Simulation summary

formula  symmetry  functional  superconducting temperature by isotropic Eliashberg theory [K]
Zr4AlN2  Cmcm  isotropic Eliashberg theory in r2SCAN  0.4
YZr4N4  C2/m, monoclinic  isotropic Eliashberg theory in PBEsol  2.8